Simulation summary

At the PBE level, CdSbS2Cl(001) surface (Pnma, No. 62) (19.2 Å thin film) shows a mean nearest-neighbour distance of 2.535 Å, a slab thickness d between the centres of the outermost atoms of 17.63 Å and a shortest interatomic contact of 2.369 Å.
According to PBEsol, the (11-20) surface of Hg2Zn3S5 (R3m) (7.8 Å film) has a mean nearest-neighbour distance of 2.326 Å, a slab thickness d between the centres of the outermost atoms of 6.816 Å and a shortest interatomic contact of 2.233 Å.
According to PBEsol, Si2GeN4(010) surface (P21/m, No. 11) (4.4 Å thin film) has a mean nearest-neighbour distance of 1.700 Å, a slab thickness d between the centres of the outermost atoms of 3.670 Å and a shortest interatomic contact of 1.616 Å.
At the PBE level, the (11-20) surface of CdHg2STe2 (P3m1) (4.5 Å film) shows a mean nearest-neighbour distance of 2.646 Å, a slab thickness d between the centres of the outermost atoms of 3.063 Å and a shortest interatomic contact of 2.481 Å.
At the LDA level, rutile vanadium dioxide(100) surface (4.5 Å thin film) (remark: doubtful) shows a mean nearest-neighbour distance of 1.755 Å and a shortest interatomic contact of 1.750 Å.
At the PBEsol level, PdTiSi2(010) surface (Pmc21, No. 26) (14.3 Å thin film) shows a mean nearest-neighbour distance of 2.426 Å, a slab thickness d between the centres of the outermost atoms of 13.57 Å and a shortest interatomic contact of 2.354 Å.
According to PBE, a sheet of Ge6TeS5 has a mean nearest-neighbour distance of 2.451 Å, a vertical height h between the lowest and highest atoms of 2.850 Å, a lattice parameter along the a axis of 5.926 Å, a lattice parameter b of 8.701 Å, a mean bond length at the Te site for 3-fold coordination of 2.802 Å and a mean bond length at the S site for 3-fold coordination of 2.454 Å.
At the PBEsol level, the (11-20) face of indium fluoride (InF3) (R-3c, No. 167) (8.1 Å thin film) shows a mean nearest-neighbour distance of 2.023 Å, a slab thickness d between the centres of the outermost atoms of 8.268 Å and a shortest interatomic contact of 1.928 Å.
At the PBE level, ZrHfC2(11-20) surface (R-3m, No. 166) (9.9 Å thin film) shows a mean nearest-neighbour distance of 2.229 Å, a slab thickness d between the centres of the outermost atoms of 8.081 Å and a shortest interatomic contact of 2.173 Å.
According to PBEsol, ZrHfN2(11-20) surface (P-6m2, No. 187) (9.4 Å thin film) has a mean nearest-neighbour distance of 2.169 Å, a slab thickness d between the centres of the outermost atoms of 7.856 Å and a shortest interatomic contact of 2.067 Å.
At the PBEsol level, a (110)-oriented film of ZrRu (~11 Å thick, outermost Ru replaced by Pt) shows a mean nearest-neighbour distance of 2.770 Å, a vertical height h between the lowest and highest atoms of 9.327 Å and a nearest-neighbour distance from a substitution site to the rest of the slab of 2.729 Å.
At the r²SCAN level, rocksalt titanium carbide(001) surface (12.9 Å thin film) shows a mean nearest-neighbour distance of 2.126 Å, a slab thickness d between the centres of the outermost atoms of 10.89 Å and a shortest interatomic contact of 2.078 Å.